Calculated properties

DD-r2SCAN gives Si-site Sb (SbSi) in low quartz (O2Si) (total magnetization (μB): 0 for q = +1, 1 for q = 0) an offset ΔQ of the potential energy curve minima for charge states +1 and 0 of 6.11 amu^½ Å and a maximum atomic displacement between charge states +1 and 0 of 0.74 Å.
RPBE//rev-vdW-DF2 predicts that the reaction SiI2N(C(CH3)(NCH(CH3)2))(CH(CH3)2)* → SiIN(C(CH3)(NCH(CH3)2))(CH(CH3)2)* + I* on Co/Si-terminated CoSi(100) (remark: close to its periodic image, so may depend on the cell's size; no saddle, as the path falls straight to the products) has an Ea along the proposed path (from the adsorbed reactant) of 0.03 eV.
ωB97M-V/SMD//B3LYP-D4 gives HF2⁻-induced splitting of Si(OSiH3)(OH)2-OSiH3 (SiO2 model cluster) at its Si–O bond under aqueous conditions (3 additional explicit water molecules, 1 M etchant, associative mechanism) (remark: this method missed its lab check; in ωB97M-V/SMD it lies below a neighboring minimum, so is no barrier from that side; the vibrations don't confirm a saddle) a Gibbs free energy of the second transition state (H transfer) relative to the separated reactants at 25 °C of 32.7 kJ/mol.
r2SCAN+rVV10 gives a gain peak (mostly the scissor of NH2 bonded to two Si) in the infrared difference spectrum (after less before, reacting groups only, field normal to the surface, 20 cm-1 line width) of the step N-MoF5* + NH3 → N-MoF4(NH2)* + HF (earlier: MoF6 binds at N-H and loses F as HF; one surface proton had also moved) on β-Si3N4(0001) functionalized with NH2 at 6.0/nm² and NH at 6.0/nm² (computational cell 1.5 nm² in area) (remark: not checked against measurements; the product may have lower forms) a ΔIIR gained per cell (equal-height single line) of 21 km/mol.
HISS gives O-site Se (SeO) in monoclinic HfO2 (O site, CN = 3 (Hf), d_avg = 2.08 Å, M = 0 μB (q = +4), 1 μB (q = +3), metastable at q = +4) (remark: it has rearranged away from the named sites; one charge is never the lowest (negative U); such values missed their lab check) an emission FWHM at 0 K for electron capture in charge state +4 of 0.55 eV.
r2SCAN+rVV10 predicts that a surface As atom (bonded to 3 Ga, and to Hf of the adsorbate; 0.2 Å below the adsorbate-free surface's top heavy atom; one of 2 alike) beside intact adsorbed HfCl4 on bare GaAs(110) (coverage 0.74 per nm²) has an arsenic–gallium bond length of 2.44 Å and a surface–adsorbate As–Hf bond length of 2.96 Å.
RPBE//rev-vdW-DF2 gives the formation of 2 carbon adatoms from surface-bound C2 on the aluminum/iridium-terminated (110) facet of IrAl (remark: the surface itself rearranges; only an estimate, as no saddle converged) an activation energy from the adsorbed reactant of 2.52 eV.
DFT-r2SCAN predicts that wurtzite Al0.67Sc0.33N alloyed with La at 16.7% of the cation sites ((0001) film, in-plane biaxial strain 0%, a single quasi-random Al24Sc16La8N48 configuration) (remark: not checked against measurements) has a static k value perpendicular to the c-axis at fixed strain of 13.49 and a static k value along c at fixed strain of 16.84.
HSE06 on r2SCAN geometries gives an O atom (bonded to 2 In and 2 Zn at 1.99 to 2.12 Å) in amorphous In-Ga-Zn-O (In:Ga:Zn = 1:1:2) (melt-quench model no. 6, without defects) (remark: such values missed their lab check; a learned potential made the glass) an oxygen-17 quadrupolar coupling C_Q of -1.27 MHz.
r2SCAN+rVV10 gives polar orthorhombic (Pca21) ZrO2 with Al on 6.25% of the cation sites and W on 3.12% of the cation sites (zero external stress, one Zr29Al2WO64 SQS supercell, one domain, index 1 for the long axis and 3 for the polar axis, pointing along P relative to fluorite) (remark: not checked against measurements) an elastic modulus C44 of 75 GPa, an elastic modulus C55 of 56 GPa and an elastic modulus C66 of 98 GPa.
r2SCAN+rVV10 predicts that a Pca2_1 Hf0.5Zr0.5O2 (101) slab in vacuum (4 cation layers) (c-axis polarization, plane-by-plane Hf/Zr alternation, 1×2 surface supercell, 1 extra O²⁻ on the positive surface and as many missing from the negative surface per 74 Å²) (remark: not checked against measurements) has a polymorph energy of the bulk from which the slab was cut, measured from the monoclinic (P21/c) bulk of 38.7 meV per cation.
ωB97M-V//ωB97X-D3(BJ) gives the gas-phase dissociative ionization e⁻ + BHCl2 → BCl2⁺ + H + 2 e⁻ (remark: not checked against measurements) an Eth (thermochemical, 0 K) of 11.72 eV.
RPBE//r2SCAN+rVV10 predicts that the etch reaction LaF3(s) + NH3(g) → LaF3(NH3)(g) of crystalline LaF3 (space group P-3c1) (remark: only r2SCAN+rVV10 has a lab check's verdict) has an energy change of the overall reaction per etched atom of 1.65 eV.
HSE06-D3(BJ)//r2SCAN+rVV10 gives the reaction Al* + 3 F* + 3 HNMe2(g) → Al vacancy + Al(NMe2)3(g) + 3 HF(g) at a top Al atom (originally bonded to 3 O and 3 F) on F-terminated α-Al2O3(0001) (15.3 F/nm²) (periodic surface cell, 1.37 nm² in area) (remark: r2SCAN+rVV10 missed its lab check on which materials etch; the last uptake includes an O atom's return to its site) an energy change of the overall reaction per etched atom of 7.58 eV.
DFT-HSE06 gives interstitial H near the interface of Al2O3 on Al0.25Ga0.75N(0001) (5.0 Å into the Al0.25Ga0.75N from interface 2, the N face, (000-1), of Al0.25Ga0.75N against Al2O3, bonded to 1 Ga + 1 N at charge +1, bonded to 1 Al + 2 Ga at charge -1) (remark: one site in one model; shallow levels aren't counted) a most stable defect charge state with the Fermi energy at the valence-band maximum of Al0.25Ga0.75N of 1 e and a stable charge state for the Fermi level at the Al0.25Ga0.75N conduction band minimum of -1 e.
binary-encounter-Bethe (BEB) theory on Hartree-Fock orbitals with an ωB97M-V threshold predicts that gaseous SO(OH)2 (name: sulfurous acid) (remark: not checked against measurements) has a k_ion (Maxwellian electrons, kBT = 2 eV) of 6.1e-17 m³/s, a k_ion (Maxwellian electrons, kBT = 3 eV) of 6.5e-16 m³/s, a k_ion (Maxwellian electrons, kBT = 5 eV) of 5.4e-15 m³/s and a k_ion (Maxwellian electrons, kBT = 10 eV) of 3.6e-14 m³/s.
DD-PBE0 gives an O vacancy holding two H in amorphous In-Ga-Zn oxide (In:Ga:Zn = 4:1:1) (remark: a learned potential made the glass; not checked against measurements; in r2SCAN it would probably ionise first at some sites) a standard deviation of the minimum single-jump activation energy across sites (H hopping among metals, charge 0) of 0.29 eV.
DFT-r2SCAN predicts that an O atom (bonded to 1 In, 1 Ga and 1 Zn; 2.46 Å from the defect) at interstitial H (charge -1; as H on metal; nearest metals Zn at 1.5 Å, Ga at 2.1 Å, In at 2.6 Å, In at 3.2 Å and Ga at 3.5 Å) in amorphous In-Ga-Zn oxide (In:Ga:Zn = 2:1:1) (remark: such values missed their lab check; a learned potential made the glass; usually not the lowest form at this charge) has an oxygen-17 quadrupolar coupling C_Q of 3.92 MHz and an asymmetry ηQ of the quadrupole coupling tensor of 0.35.
rev-vdW-DF2//r2SCAN+rVV10 gives CO on the 2×1 reconstructed Si(100) surface terminated by one H per dimer atom (coverage 0.85 per nm², reacted: its C on 2 Si, inserted into a surface bond, and in the surface 1 Si-Si bond opened) (remark: not checked against measurements; other products may be lower) a reactive chemisorption energy, gas-phase reference (negative = exothermic) of -0.33 eV.
transition-state theory on rev-vdW-DF2//r2SCAN+rVV10 predicts that the reaction Hf(NMe2)4 → Hf(NMe2)3* + NMe2* (Hf(NMe2)4 = tetrakis(dimethylamido)hafnium) at a full inhibitor layer of butanethiol (bound by BuSH → C4H9S* + H*; 5.1 per nm²) on bare TiSi2(001) in the C54 phase (A = 1.57 nm², P = 10 Pa) (remark: not checked against measurements; a surface atom is drawn up, over an unknown barrier; from a constrained structure, not a true saddle; includes a rearrangement of the surface; other bonds change too; the inhibitors move aside, over an unknown barrier; the slab has a lower form; with estimated vibrations) has a log10[k(250 °C)/s⁻¹] for the adsorbed precursor state reacting of -27.7.
DFT (LDA) predicts that wurtzite GaN alloyed with La at 8.33% of the cation sites ((0001) film with εxx = εyy = +2% in the film plane, one Ga44La4N48 SQS supercell, all dipoles reversed together via the layered hexagonal structure) (remark: not checked against measurements) has an energy barrier to polarisation reversal, ΔEb of 426.2 meV per formula unit, an energy of the switched state relative to the initial state, with the dopant sites unchanged of 1.3 meV per formula unit and a half of the polarisation reversal 2P_s along the c-axis of 120.5 μC cm⁻².
DFT-r2SCAN predicts that interstitial C near the interface of SiO2 on the polar faces of 4H-SiC (0.9 Å into the amorphous SiO2 from interface 1, the Si face, (0001), of 4H-SiC against SiO2, bonded to 1 C + 1 O + 1 Si at charge +2, bonded to 1 C + 2 Si at charge -2) (remark: one site in one model; shallow levels aren't counted; the defect moves or rebonds away from this site) has a most stable defect charge state at the valence-band edge of 4H-SiC of 2 e and a most stable charge state when EF lies at the CBM of 4H-SiC of -1 e.
BEEF-vdW on rev-vdW-DF2 geometries predicts that an ordered monolayer of the thiol C18H38S (R-SH → RS* + ½ H2, R = octadecyl) on bare Au(111) surface (areal density 4.58 nm⁻², 1-molecule supercell) (remark: this kind of calculation missed its lab check; without the metal adatoms that real thiolates bind; such changes were mostly too negative; without the herringbone reconstruction) has a work function shift relative to the uncoated surface of -1.21 eV.
DFT-HSE06 gives wurtzite AlN alloyed with Sb at 25% of the cation sites (fully relaxed Al36Sb12N48 supercell, one special quasi-random structure) (remark: not checked against measurements) a lattice constant a of 3.250 Å and a lattice parameter c of 5.159 Å.
RPBE//rev-vdW-DF2 predicts that adsorbed PtF2 on the Si-terminated (011) facet of PtSi (axes chosen so that b < a < c) (remark: the same calculation in rev-vdW-DF2 missed its lab check; some starts fell apart, so it may be short-lived) has an Ead (negative = bound) of -2.71 eV and a ΔEf (vs. Pt(s), HF(g), H2(g)) of 1.16 eV.
B2GP-PLYP-D3(BJ)//ωB97X-D3(BJ) gives gaseous Y(OMe) (name: methoxoyttrium) (remark: not checked against measurements) a first vertical ionization energy of 5.98 eV and a first adiabatic ionization energy of 5.94 eV.
DFT-r2SCAN gives Ge (space group Fd-3m, #227) ([100] tensile test under a steady hydrostatic tensile preload of 2 GPa, otherwise free to deform, stress and strain zeroed after preloading) (remark: on a k-mesh that may miss the band edges) a calculated bandgap under a tensile strain of 27.5% of 0.00 eV, a calculated bandgap under a tensile strain of 30% of 0.00 eV and a calculated bandgap under a tensile strain of 32.5% of 0.00 eV.
HSE06 (relaxed in HSE06) gives N_O in amorphous In-Ga-Zn-O (In:Ga:Zn = 1:4:1) (at the position of a host O atom formerly bound to Ga (1.83 Å), Ga (1.87 Å) and Ga (1.97 Å)) (remark: a learned potential made the glass; not checked against measurements, and a related check on crystals missed; one site in one model) a (+/0) charge transition level below the CBM of 1.31 eV, a (0/-) charge transition level below the CBM of 1.38 eV, a (+/-) charge transition level above the VBM of 1.67 eV, a (+/0) charge transition level above the VBM of 1.71 eV and a (0/-) charge transition level above the VBM of 1.63 eV.
r2SCAN+rVV10 gives polar Pca2₁ HfO2 containing Ba on 3.12% of cation sites together with compensating O-site vacancies on 1.56% of O sites ((111) film, +1% biaxial strain, Hf31BaO63 SQS cell, homogeneous polarization switching with polar and spacer layers interchanged) a V‡ per cation site of 35.30 Å³ and a calculated band gap Eg (at the transition state) of 4.63 eV.
DFT-r2SCAN gives an O atom (bonded to 3 In and 1 Zn; 3.86 Å from the defect) at interstitial H (charge -1; as a hydroxyl; nearest metals Zn at 2.2 Å, In at 2.4 Å, In at 2.6 Å, In at 2.7 Å and Ga at 3.0 Å) in amorphous In-Ga-Zn-O (In:Ga:Zn = 3:1:2) (remark: not checked against measurements; a learned potential made the glass; metals trap two of the electrons, and in HSE06 such forms are almost never as stable as charge +1; without the cell's charged background, about 0.2 eV higher per unit of positive charge; with the core hole its sign may differ) an O 1s XPS binding energy shift (initial-state approximation) referenced to the mean of all O sites in the defect-free film of 0.04 eV and a defect-induced initial-state shift in the O 1s binding energy of the same atom of -0.08 eV.
r2SCAN+rVV10 gives wurtzite AlN alloyed with Ca and Ti at 8.33% and 8.33% of the cation sites, respectively ((0001) film, in-plane biaxial strain -2%, a single quasi-random Al40Ca4Ti4N48 configuration) (remark: not checked against measurements) a static k value perpendicular to the c-axis at fixed strain of 8.74 and a static k value along c at fixed strain of 10.92.
HSE06 on r2SCAN+rVV10 geometries predicts that antipolar orthorhombic (Pbca) Hf0.5Zr0.5O2 with Nb on 12.5% of the cation sites and N on 6.25% of the anion sites (stress-free, one quasi-random Hf14Zr14Nb4O60N4 cell) (remark: not checked against measurements) has a HOMO offset relative to the polar orthorhombic Pca2_1 phase, with levels aligned at the anions of 0.12 eV and a CBM position referenced to the CBM of the polar Pca21 phase, using anion alignment of -0.08 eV.